Ba2BiAlS5 [Cmc21]; r²SCAN shifted to the HSE06 gap + spin-orbit coupling; refractive index at 589 nm (along a) 2.83; refractive index at 589 nm (along b) 2.70; refractive index at 589 nm (along c) 2.69
trigonal CsKB2Br8 [P-3]; r²SCAN+rVV10 shifted to the HSE06 gap; refractive index at 589 nm (across c) 1.80; refractive index at 589 nm (along c) 1.78
Cu2MnZrS4 [I-42m]; r²SCAN shifted to the HSE06 gap; refractive index at 589 nm (across c) 3.05; refractive index at 589 nm (along c) 3.16
orthorhombic GdScS3 [Pnma]; r²SCAN shifted to the HSE06 gap; refractive index at 589 nm (along a) 2.84; refractive index at 589 nm (along b) 2.76; refractive index at 589 nm (along c) 2.77
monoclinic C10H18MnN2O8 [P2_1/c]; r²SCAN+rVV10 shifted to the HSE06 gap; refractive index at 589 nm (at 47° from a) 1.53; refractive index at 589 nm (along b) 1.71; refractive index at 589 nm (at 22° from c) 1.71
trigonal RbGaPH [P3m1]; r²SCAN shifted to the HSE06 gap; refractive index at 589 nm (across c) 2.77; refractive index at 589 nm (along c) 2.32
monoclinic SrCF [C2/m]; r²SCAN shifted to the HSE06 gap; refractive index at 589 nm (at 40° from a) 1.64; refractive index at 589 nm (along b) 1.64; refractive index at 589 nm (at 35° from c) 1.81
monoclinic InGeF3 [P2_1]; r²SCAN+rVV10 shifted to the HSE06 gap; refractive index at 589 nm (at 39° from a) 1.89; refractive index at 589 nm (at 50° from c) 2.16; refractive index at 589 nm (along b) 2.24
tetragonal Bi2Cu2ZrO4Se2 [I4/mmm]; r²SCAN shifted to the HSE06 gap; refractive index at 589 nm (across c) 3.89; refractive index at 589 nm (along c) 3.87
rhombohedral RbAuF6 [R-3m]; r²SCAN shifted to the HSE06 gap; refractive index at 589 nm (across c) 1.68; refractive index at 589 nm (along c) 1.71
tetragonal K2PaBr2Cl4 [I4/mmm]; r²SCAN+rVV10 shifted to the HSE06 gap; refractive index at 589 nm (across c) 1.70; refractive index at 589 nm (along c) 1.72
RbYNiS3 [P21/m]; r²SCAN+rVV10 shifted to the HSE06 gap; refractive index at 589 nm (at 30° from a) 2.09; refractive index at 589 nm (at 49° from c) 2.50; refractive index at 589 nm (at 10° from b) 3.76
orthorhombic Cu2ZnO3 [Pmmn]; r²SCAN shifted to the HSE06 gap; refractive index at 589 nm (along a) 3.07; refractive index at 589 nm (along b) 2.35; refractive index at 589 nm (along c) 2.14
cebaite Ba3Ce2(CO3)5F2; r²SCAN+U shifted to the HSE06 gap; refractive index at 589 nm (at 12° from c) 1.58; refractive index at 589 nm (along b) 1.71; refractive index at 589 nm (at 17° from a) 1.71 [lab value: refractive index 1.735 (cebaite-(Ce), monoclinic, at 589 nm, middle principal value)]
MgAuF5 [P-1]; r²SCAN shifted to the HSE06 gap; refractive index at 589 nm (at 46° from a) 1.45; refractive index at 589 nm (nearly perpendicular to the ab plane) 1.69; refractive index at 589 nm (at 27° from b) 1.71
monoclinic BiBrCl2 [Cm]; r²SCAN shifted to the HSE06 gap + spin-orbit coupling; refractive index at 589 nm (at 38° from c) 2.29; refractive index at 589 nm (along b) 2.36; refractive index at 589 nm (at 17° from a) 2.43
Li2SnBr6 [R-3]; r²SCAN+rVV10 shifted to the HSE06 gap; refractive index at 589 nm (across c) 2.06; refractive index at 589 nm (along c) 2.04
monoclinic RuOF2 [P2_1]; r²SCAN shifted to the HSE06 gap; refractive index at 589 nm (at 22° from c) 3.04; refractive index at 589 nm (at 11° from a) 4.11; refractive index at 589 nm (along b) 4.22
beta-SiB3; r²SCAN shifted to the HSE06 gap; refractive index at 589 nm (along a) 3.71; refractive index at 589 nm (along b) 3.45; refractive index at 589 nm (along c) 3.01
type-V clathrate Si [P63/mmc]; r²SCAN shifted to the HSE06 gap; refractive index at 589 nm (across c) 3.38; refractive index at 589 nm (along c) 3.40 [lab value: Si (Fd-3m): refractive index 3.49 (at 1350 nm), refractive index 3.5 (at 1300 nm)]
monoclinic Ca3PuHf2N6 [C2/m]; r²SCAN shifted to the HSE06 gap; refractive index at 589 nm (at 31° from a) 2.80; refractive index at 589 nm (at 46° from c) 3.02; refractive index at 589 nm (along b) 3.56
orthorhombic CaCr2O4 [Pmmn]; r²SCAN+U shifted to the HSE06 gap; refractive index at 589 nm (along a) 2.05; refractive index at 589 nm (along b) 1.97; refractive index at 589 nm (along c) 2.06
monoclinic Bi4V2O11 [C2]; r²SCAN shifted to the HSE06 gap; refractive index at 589 nm (along b) 2.46; refractive index at 589 nm (at 26° from a) 2.55; refractive index at 589 nm (at 26° from c) 2.58 [lab value: Bi2VO5.5 (alloy): refractive index 2.4 (film, at 532 nm)]
tetragonal Bi2WO6 [P4_2/mnm]; r²SCAN shifted to the HSE06 gap; refractive index at 589 nm (across c) 2.69; refractive index at 589 nm (along c) 3.17